Computed values

Au3In in Pm-3m, neutral In vacancy, 32-atom cell, Au-rich by DFT-r2SCAN (remark: doubtful) -> defect formation enthalpy ΔHf 0.06 eV
BaBiPt in P-6m2 by SOGGA -> density of states within about 0.4 eV of the Fermi energy 0.639 states/eV per atom
AuMg2Y in Cmcm by PET-OMAD-S (machine-learned potential) -> volume per atom 22.3 Å^3/atom
BaMoN4Sr2 in Pmn2_1 by DFT-r2SCAN -> a 8.163 Å, b-axis lattice constant 6.760 Å, c-axis length 5.871 Å
Bi2O6SrZr in R3, neutral Zr vacancy defect (Vac_Zr), 40-site supercell, all Δμ = 0 relative to the elemental phases by DFT-r2SCAN -> defect formation enthalpy ΔHf 12.18 eV
AlFeMnTi(1 1 0) surface in F-43m, thickness t = 8.2 Å by GAM (remark: doubtful) -> density of states within about 0.2 eV of the Fermi energy 0.849 states/eV per atom, spin polarisation of the electronic states near the Fermi level -16.08 %, maximum site-projected spin moment 3.326 μ_B
D022 Ni3W, neutral Ni vacancy defect (Vac_Ni) (site 1 of 2), 36-atom host supercell by DFT-HSE06 -> density of states within about 0.4 eV of the Fermi energy 0.466 states/eV per atom
BaPt2Al2 in I4/mmm by r²SCAN+D3(BJ)+SOC (remark: doubtful: it includes the strain energy of another functional's geometry) -> formation energy from the elements -0.94 eV per atom
Al5CoMn4(1 1 0) surface in P4/mmm, thickness t = 3.9 Å by DFT-PBEsol -> γ_surf 2.20 J m-2
NbO4Zr in C2/m, neutral Zr on the Nb site (Zr_Nb), 36-site supercell, all Δμ = 0 relative to the elemental phases by r²SCAN+D3(BJ)-ATM+SOC (remark: doubtful: it includes the strain energy of another functional's geometry) -> defect formation enthalpy ΔHf -2.53 eV
ordered In0.625Ga0.375Te in I4/mmm, neutral In on the Te site (In_Te) (next to 1 Ga and 5 In), 32-site supercell, all Δμ = 0 relative to the elemental phases by r²SCAN+D3(BJ) (remark: doubtful: it includes the strain energy of another functional's geometry) -> defect formation enthalpy ΔHf 1.00 eV
Cd2Hg2SSe3 in P3m1, (11-20) surface, 6.4 Å film by DFT-HSE06 -> calculated band gap 2.32 eV
Sc10Sb3As3 in P-62m, P substituting for As, 1 in 6 by DFT-HSE06 -> density of states within about 0.4 eV of the Fermi energy 0.582 states/eV per atom
Pb5S2SnTe4 in Pm, Bi-for-Pb substitution (Bi_Pb) (site 3 of 5), 1-in-10 replacement by DFT-r2SCAN -> ΔE_sub 1.29 eV
pyrite-type N2Pd, neutral H interstitial defect (H_i), 48-atom host supercell by DFT-HSE06 -> calculated occupied-unoccupied gap 0.000 eV
Ca2O6PbZr in R3, neutral Pb on the Ca site (Pb_Ca) (site 1 of 2), 40-site supercell, all Δμ = 0 relative to the elemental phases by DFT-r2SCAN -> defect formation enthalpy ΔHf 4.65 eV